Simulation summary

Ga5IrZr (P4/mmm, No. 123), (001)-plane biaxial strain: +2%, cell clamped out of plane
functional: DFT (r2SCAN)
mean distance to the nearest neighbour: 2.656 Å
shortest distance from Ir to its first shell of neighbours: 2.548 Å
longest distance from Ir to its first shell of neighbours: 2.548 Å

NbPbO3 (Pm-3m, No. 221), cell parameters taken from PbTiO3
functional: DFT (r2SCAN)
mean distance to the nearest neighbour: 2.133 Å
mean distance from the Nb site to its 6 nearest neighbours: 1.970 Å